Simulation summary

NdIr2 [Fd-3m] by r²SCAN (remark: metallic, and in good metals electrons carry most of the heat) => B/G 2.44, P-wave velocity VP 4.44 km s⁻¹, transverse wave speed cT 2.29 km s⁻¹, mean sound velocity vm 2.56 km s⁻¹, Debye temperature TD 287 K, κL,min 0.71 W/(m·K)
Y₄O₄Se₃ [Amm2] by r²SCAN => B/G 2.58, P-wave velocity VP 5.14 km s⁻¹, transverse wave speed cT 2.60 km s⁻¹, mean sound velocity vm 2.91 km s⁻¹, Debye temperature TD 331 K, κL,min 0.84 W/(m·K)
Ba₃Mg₄In₄ [Immm] by r²SCAN (remark: metallic, and in good metals electrons carry most of the heat) => B/G 1.51, P-wave velocity VP 3.58 km s⁻¹, transverse wave speed cT 2.12 km s⁻¹, mean sound velocity vm 2.35 km s⁻¹, Debye temperature TD 221 K, κL,min 0.43 W/(m·K)
CaLaPdGa [Amm2] by r²SCAN (remark: metallic, and in good metals electrons carry most of the heat) => B/G 3.90, P-wave velocity VP 3.46 km s⁻¹, transverse wave speed cT 1.51 km s⁻¹, mean sound velocity vm 1.71 km s⁻¹, Debye temperature TD 172 K, κL,min 0.41 W/(m·K)
CsBiP₂S₆ [P2₁] by r2SCAN+rVV10 => B/G 2.46, P-wave velocity VP 2.77 km s⁻¹, transverse wave speed cT 1.42 km s⁻¹, mean sound velocity vm 1.60 km s⁻¹, Debye temperature TD 160 K, κL,min 0.35 W/(m·K)
Ag₂MgMnO₄ [P2/m] by r2SCAN+U => B/G 2.99, P-wave velocity VP 5.73 km s⁻¹, transverse wave speed cT 2.75 km s⁻¹, mean sound velocity vm 3.10 km s⁻¹, Debye temperature TD 404 K, κL,min 1.2 W/(m·K)
Cs2TiF6 [Fm-3m] by r²SCAN => B/G 2.73, P-wave velocity VP 2.59 km s⁻¹, transverse wave speed cT 1.29 km s⁻¹, mean sound velocity vm 1.44 km s⁻¹, Debye temperature TD 157 K, κL,min 0.38 W/(m·K)
Yb₂Zn₃Ge₃ [C2/m] by r²SCAN (remark: metallic, and in good metals electrons carry most of the heat) => B/G 1.44, P-wave velocity VP 4.10 km s⁻¹, transverse wave speed cT 2.46 km s⁻¹, mean sound velocity vm 2.72 km s⁻¹, Debye temperature TD 303 K, κL,min 0.70 W/(m·K)